{"formula": "SiBCN (amorphous, 8 at% H, model formula Si28B24N54C8H10)", "case": "one Ar atom, site: bottleneck of one cell, ring atoms: 4 Si, 3 B, 7 N, center to nearest atom of undisturbed glass: 1.73 Å, closest contact: Ar–H 2.07 Å", "xc": "r2SCAN on r2SCAN+rVV10 geometries", "remark": "not checked against measurements; the glass is a bond-switching model", "permeation activation energy EP (maximum along the most favorable pathway through the glass, measured from the free gas) [eV]": 4.57, "diffusion barrier (highest point on the lowest-barrier path through the glass, relative to the lowest-energy site) [eV]": 4.45}
{"formula": "SiO2 (amorphous, Si:OH = 6:1, model formula Si36O75H6)", "case": "one Ar atom", "xc": "r2SCAN+rVV10", "remark": "not checked against measurements; the glass is a bond-switching model", "median Ea for permeation (highest transition state on the easiest route through the glass vs. the free gas, n = 5 cells) [eV]": 0.91, "E_top − E_gas for permeation, ZPE included (highest point of the easiest path through the glass above the free-gas level, 5-cell median) [eV]": 0.92, "energy barrier for diffusion along the easiest path through the glass (highest point minus lowest-energy site, median of 5 supercells) [eV]": 1.15, "E_diff incl. ZPE (top of easiest path through the glass vs. lowest site, median of 5 cells) [eV]": 1.17}
{"formula": "FSG (SiOF) with 7 at.% F (modeled as Si36F8O68)", "case": "one NH3 molecule, in the ring of 8 Si and 8 O forming one cell's limiting constriction, whose centre lies 1.71 Å from the nearest atom of the undistorted network, shortest contact 2.15 Å for H···O", "xc": "r2SCAN+rVV10", "remark": "not checked against measurements; the glass is a bond-switching model; a lower path may be missing", "permeation activation energy EP (maximum along the most favorable pathway through the glass, measured from the free gas) [eV]": 0.45, "diffusion barrier (highest point on the lowest-barrier path through the glass, relative to the lowest-energy site) [eV]": 1.06, "ZPE correction to the activation energy of permeation [eV]": 0.11}
{"formula": "a-C:H with 36 at.% H (modeled as C96H54)", "case": "one HCl molecule", "xc": "r2SCAN+rVV10", "remark": "not checked against measurements; the glass is a bond-switching model; for the intact gas, which may also react with the glass; in some cells a lower path may be missing", "median Ea for permeation (highest transition state on the easiest route through the glass vs. the free gas, n = 5 cells) [eV]": 2.20, "E_top − E_gas for permeation, ZPE included (highest point of the easiest path through the glass above the free-gas level, 5-cell median) [eV]": 2.27, "energy barrier for diffusion along the easiest path through the glass (highest point minus lowest-energy site, median of 5 supercells) [eV]": 2.46, "E_diff incl. ZPE (top of easiest path through the glass vs. lowest site, median of 5 cells) [eV]": 2.49}
{"formula": "amorphous HfAl2O5 network", "case": "one H2O molecule", "xc": "r2SCAN on r2SCAN+rVV10 geometries", "remark": "not checked against measurements; a learned potential made the glass; for the intact gas, which may also react with the glass; may be too low, as a cell with no path isn't counted; in some cells the gas reacts beyond the saddle", "median Ea for permeation (highest transition state on the easiest route through the glass vs. the free gas, n = 2 cells) [eV]": 1.89}
{"formula": "hydrogenated a-SiCN containing 39 atom % H (Si36N22C28H54 supercell)", "case": "one HF molecule, bottleneck of one cell, d(center–nearest atom) = 1.91 Å in the unperturbed host, guest–host d_min = 1.88 Å for H···H", "xc": "r2SCAN+rVV10", "remark": "not checked against measurements; the glass is a bond-switching model; for the intact gas, which may also react with the glass", "permeation activation energy EP (maximum along the most favorable pathway through the glass, measured from the free gas) [eV]": -0.19, "diffusion barrier (highest point on the lowest-barrier path through the glass, relative to the lowest-energy site) [eV]": 0.61, "ZPE correction to the activation energy of permeation [eV]": 0.03}
{"formula": "borophosphosilicate glass with three B and two P to 14 Si (modelled as Si28B6P4O75)", "case": "one Cl2 molecule, at one cell's bottleneck, in a ring of 6 Si, 1 B, 1 P and 8 O atoms, centred 1.83 Å from the nearest atom of the undisturbed glass, closest contact Cl to O 2.69 Å", "xc": "PBE0-D3(BJ) on r2SCAN+rVV10 geometries", "remark": "not checked against measurements; the glass is a bond-switching model; a lower path may be missing", "permeation activation energy EP (maximum along the most favorable pathway through the glass, measured from the free gas) [eV]": 1.52, "diffusion barrier (highest point on the lowest-barrier path through the glass, relative to the lowest-energy site) [eV]": 1.71}
{"formula": "a-SiN:H with 20 at.% H (Si44N62H26 model)", "case": "one H2 molecule, in the ring of 8 Si and 8 N forming one cell's limiting constriction, whose centre lies 1.86 Å from the nearest atom of the undistorted network, shortest contact 1.91 Å for H···N", "xc": "PBE0-D3(BJ) on r2SCAN+rVV10 geometries", "remark": "not checked against measurements; the glass is a bond-switching model", "permeation activation energy EP (maximum along the most favorable pathway through the glass, measured from the free gas) [eV]": 0.79, "diffusion barrier (highest point on the lowest-barrier path through the glass, relative to the lowest-energy site) [eV]": 0.84}
{"formula": "SiO2 in a low-density amorphous state", "case": "one CH4 molecule, in the ring of 8 Si and 8 O forming one cell's limiting constriction, whose centre lies 2.62 Å from the nearest atom of the undistorted network, shortest contact 2.31 Å for H···O", "xc": "r2SCAN+rVV10", "remark": "not checked against measurements; the glass is a bond-switching model", "permeation activation energy EP (maximum along the most favorable pathway through the glass, measured from the free gas) [eV]": 0.09, "diffusion barrier (highest point on the lowest-barrier path through the glass, relative to the lowest-energy site) [eV]": 0.43, "ZPE correction to the activation energy of permeation [eV]": 0.07}
{"formula": "amorphous sp²-bonded BN", "case": "one H2 molecule, at one cell's bottleneck, in a ring of 8 B and 8 N atoms, centred 2.03 Å from the nearest atom of the undisturbed glass, closest contact H to B 2.16 Å", "xc": "r2SCAN on r2SCAN+rVV10 geometries", "remark": "not checked against measurements; the glass is a bond-switching model; for the intact gas, which may also react with the glass", "permeation activation energy EP (maximum along the most favorable pathway through the glass, measured from the free gas) [eV]": 0.61, "diffusion barrier (highest point on the lowest-barrier path through the glass, relative to the lowest-energy site) [eV]": 0.62}
{"formula": "carbon-doped oxide (SiCOH) with one CH3 per Si (amorphous Si22C22O33H66 model)", "case": "one Ne atom, at the bottleneck of one simulation cell, centered 1.57 Å from the nearest atom of the unperturbed glass, shortest guest–host contact Ne···H 2.44 Å", "xc": "rev-vdW-DF2 on r2SCAN+rVV10 geometries", "remark": "not checked against measurements; the glass is a bond-switching model; what the saddle joins is unconfirmed; the barrier is only a lower bound for its path; one of the path's saddles is unconfirmed, so the barrier may be too low", "permeation activation energy EP (maximum along the most favorable pathway through the glass, measured from the free gas) [eV]": 0.23, "diffusion barrier (highest point on the lowest-barrier path through the glass, relative to the lowest-energy site) [eV]": 0.33}
{"formula": "hydrogenated amorphous silicon carbide (SiC:H) with 42% H (modelled as Si40C44H60)", "case": "one NH3 molecule", "xc": "rev-vdW-DF2 on r2SCAN+rVV10 geometries", "remark": "not checked against measurements; the glass is a bond-switching model; in some cells a lower path may be missing", "median Ea for permeation (highest transition state on the easiest route through the glass vs. the free gas, n = 5 cells) [eV]": 1.32, "energy barrier for diffusion along the easiest path through the glass (highest point minus lowest-energy site, median of 5 supercells) [eV]": 1.82}
{"formula": "amorphous HfSiO4", "case": "one Ar atom", "xc": "rev-vdW-DF2 on r2SCAN+rVV10 geometries", "remark": "not checked against measurements; a learned potential made the glass; in some cells the top is approximate, as no saddle converged", "median Ea for permeation (highest transition state on the easiest route through the glass vs. the free gas, n = 5 cells) [eV]": 2.17, "energy barrier for diffusion along the easiest path through the glass (highest point minus lowest-energy site, median of 5 supercells) [eV]": 2.04}
{"formula": "amorphous Si3N4 network", "case": "one H2 molecule", "xc": "rev-vdW-DF2 on r2SCAN+rVV10 geometries", "remark": "not checked against measurements; a learned potential made the glass; for the intact gas, which may also react with the glass; in some cells the gas reacts beyond the saddle", "median Ea for permeation (highest transition state on the easiest route through the glass vs. the free gas, n = 5 cells) [eV]": 2.72, "energy barrier for diffusion along the easiest path through the glass (highest point minus lowest-energy site, median of 5 supercells) [eV]": 2.67}
{"formula": "organosilicate glass (SiCOH) with CH2 as a quarter of its bridges (modelled as Si32C16O48H32)", "case": "one NH3 molecule, at one cell's bottleneck, centred 1.92 Å from the nearest atom of the undisturbed glass, closest contact H to H 1.93 Å", "xc": "r2SCAN+rVV10", "remark": "not checked against measurements; the glass is a bond-switching model; a lower path may be missing; the top is approximate, as no saddle converged", "permeation activation energy EP (maximum along the most favorable pathway through the glass, measured from the free gas) [eV]": 0.63, "diffusion barrier (highest point on the lowest-barrier path through the glass, relative to the lowest-energy site) [eV]": 1.14, "ZPE correction to the activation energy of permeation [eV]": 0.14}
{"formula": "SiOCN (amorphous, 11 at% H, model formula Si40O40N18C10H14)", "case": "one HCl molecule, at one cell's bottleneck, in a ring of 8 Si, 1 C, 2 N and 5 O atoms, centred 2.19 Å from the nearest atom of the undisturbed glass, closest contact H to H 2.09 Å", "xc": "r2SCAN+rVV10", "remark": "not checked against measurements; the glass is a bond-switching model; for the intact gas, which may also react with the glass", "permeation activation energy EP (maximum along the most favorable pathway through the glass, measured from the free gas) [eV]": 0.46, "diffusion barrier (highest point on the lowest-barrier path through the glass, relative to the lowest-energy site) [eV]": 0.97, "ZPE correction to the activation energy of permeation [eV]": 0.07}
{"formula": "hydrogenated a-SiCN containing 21 atom % H (Si46N32C26H28 supercell)", "case": "one N2 molecule, bottleneck of one simulation box, ring composition Si8C4N4, nearest atom of the unperturbed glass 1.53 Å from the center, minimum guest–host separation r(N···H) = 1.92 Å", "xc": "PBE0-D3(BJ) on r2SCAN+rVV10 geometries", "remark": "not checked against measurements; the glass is a bond-switching model; for the intact gas, which may also react with the glass", "permeation activation energy EP (maximum along the most favorable pathway through the glass, measured from the free gas) [eV]": 1.54, "diffusion barrier (highest point on the lowest-barrier path through the glass, relative to the lowest-energy site) [eV]": 1.83}
{"formula": "carbon-doped oxide (SiCOH) with one CH3 for every three Si (amorphous Si30C10O55H30 model)", "case": "one Kr atom, bottleneck of one cell, ring atoms: 12 Si and 12 O, center to nearest atom of unperturbed glass: 1.58 Å, shortest contact: 2.65 Å for Kr–H", "xc": "PBE0-D3(BJ) on r2SCAN+rVV10 geometries", "remark": "not checked against measurements; the glass is a bond-switching model", "permeation activation energy EP (maximum along the most favorable pathway through the glass, measured from the free gas) [eV]": 0.71, "diffusion barrier (highest point on the lowest-barrier path through the glass, relative to the lowest-energy site) [eV]": 1.03}
{"formula": "porous OSG (SiCOH) network of composition Si27C18O45H54 with three Si atoms for every two methyl groups", "case": "one CO molecule, at the bottleneck of one simulation cell, centered 3.24 Å from the nearest atom of the unperturbed glass, shortest guest–host contact C···H 2.95 Å", "xc": "PBE0-D3(BJ) on r2SCAN+rVV10 geometries", "remark": "not checked against measurements; the glass is a bond-switching model; what the saddle joins is unconfirmed; a lower path may be missing; the top is approximate, as no saddle converged", "permeation activation energy EP (maximum along the most favorable pathway through the glass, measured from the free gas) [eV]": -0.19, "diffusion barrier (highest point on the lowest-barrier path through the glass, relative to the lowest-energy site) [eV]": 0.06}
{"formula": "amorphous Al2O3 network", "case": "one N2 molecule, at the bottleneck of one simulation cell, centered 0.73 Å from the nearest atom of the unperturbed glass, shortest guest–host contact N···O 1.95 Å", "xc": "r2SCAN on r2SCAN+rVV10 geometries", "remark": "not checked against measurements; a learned potential made the glass; bonds of the glass change; for the intact gas, which may also react with the glass; the gas is partly an ion, which semilocal DFT favours; one of the path's saddles is unconfirmed, so the barrier may be too low; a lower path may be missing", "permeation activation energy EP (maximum along the most favorable pathway through the glass, measured from the free gas) [eV]": 5.29, "diffusion barrier (highest point on the lowest-barrier path through the glass, relative to the lowest-energy site) [eV]": 4.27}
{"formula": "glassy phosphosilicate network of composition Si32P4O74 with 0.125 P atoms per Si", "case": "one Ar atom, one amorphous cell, at its Si9P1O10 ring bottleneck, nearest atom 2.23 Å from the center in the gas-free matrix, minimum penetrant–matrix distance Ar–O 2.70 Å", "xc": "rev-vdW-DF2 on r2SCAN+rVV10 geometries", "remark": "not checked against measurements; the glass is a bond-switching model", "permeation activation energy EP (maximum along the most favorable pathway through the glass, measured from the free gas) [eV]": 1.20, "diffusion barrier (highest point on the lowest-barrier path through the glass, relative to the lowest-energy site) [eV]": 1.20}
{"formula": "amorphous TiO2 network", "case": "one H2 molecule, in the ring of 5 Ti and 5 O forming one cell's limiting constriction, whose centre lies 1.83 Å from the nearest atom of the undistorted network, shortest contact 1.97 Å for H···O", "xc": "PBE0-D3(BJ) on r2SCAN+rVV10 geometries", "remark": "not checked against measurements; a learned potential made the glass; for the intact gas, which may also react with the glass", "permeation activation energy EP (maximum along the most favorable pathway through the glass, measured from the free gas) [eV]": 1.52, "diffusion barrier (highest point on the lowest-barrier path through the glass, relative to the lowest-energy site) [eV]": 1.38}
{"formula": "amorphous Al3O3N", "case": "one H2 molecule, at one cell's bottleneck, in a ring of 5 Al, 1 N and 4 O atoms, centred 1.87 Å from the nearest atom of the undisturbed glass, closest contact H to O 2.02 Å", "xc": "r2SCAN on r2SCAN+rVV10 geometries", "remark": "not checked against measurements; a learned potential made the glass; bonds of the glass change; for the intact gas, which may also react with the glass", "permeation activation energy EP (maximum along the most favorable pathway through the glass, measured from the free gas) [eV]": 1.82, "diffusion barrier (highest point on the lowest-barrier path through the glass, relative to the lowest-energy site) [eV]": 1.11}